| formula | space group | functional | anisotropic Eliashberg T_c (r2SCAN, with any spin-orbit correction) [K] |
|---|---|---|---|
| Cu4ZrSi2 | P42/mnm | anisotropic Eliashberg theory in r²SCAN | 0.0 |